First-principles data

## SrRh2Cu [R3m, rhombohedral]
r2SCAN results
bulk modulus: 82 GPa

## Ba3Bi2ScO9 [P-3m1]
r2SCAN results
bulk modulus: 131 GPa

## Nb3Mn3N [I41md, tetragonal]
r2SCAN results
bulk modulus: 156 GPa

## iron germanium telluride [P63/mmc, hexagonal]
r2SCAN+rVV10 results
bulk modulus: 52 GPa

## K4CdAs2 [R-3m]
r2SCAN+rVV10 results
bulk modulus: 17 GPa

## Sc3Ru3SiP2 [P-62m]
r2SCAN results
bulk modulus: 182 GPa

## Zr2Ru5InSi2 [P4/mbm, tetragonal]
r2SCAN results
bulk modulus: 209 GPa

## Y3Pt2Ge4 [C2/m]
r2SCAN results
bulk modulus: 104 GPa

## In3Ta3O6(BO3)2 [P-62m, hexagonal]
r2SCAN results
bulk modulus: 174 GPa

## GdAuPb [F-43m]
r2SCAN results
bulk modulus: 78 GPa

## Sb2Se [P-3m1]
r2SCAN+rVV10 results
bulk modulus: 37 GPa

## MnCoPtAl [F-43m, cubic]
r2SCAN results
bulk modulus: 186 GPa

## Y6HfS8 [Fm-3m, cubic]
r2SCAN results
bulk modulus: 89 GPa

## Rb2Na2SeS [P4mm, tetragonal]
r2SCAN+rVV10 results
bulk modulus: 24 GPa

## CaZn2GaAl [Imm2, orthorhombic]
r2SCAN results
bulk modulus: 67 GPa

## PrLuO3 [Pnma]
r2SCAN results
bulk modulus: 158 GPa

## Rb3SbS4 [Pnma, orthorhombic]
r2SCAN+rVV10 results
bulk modulus: 18 GPa

## BaSrPdAu [Amm2, orthorhombic]
r2SCAN results
bulk modulus: 38 GPa

## Nb2PtSn [P4/mmm, tetragonal]
r2SCAN results
bulk modulus: 191 GPa

## TbRh2Ge2 [I4/mmm, tetragonal]
r2SCAN results
bulk modulus: 146 GPa

## YRuZn [Imma, orthorhombic]
r2SCAN results
bulk modulus: 119 GPa

## Sr3MgAl [Cmcm]
r2SCAN results
bulk modulus: 20 GPa

## AgMo6Se8 [R-3]
r2SCAN results
bulk modulus: 53 GPa

## Zr2AgN [Cmcm, orthorhombic]
r2SCAN results
bulk modulus: 145 GPa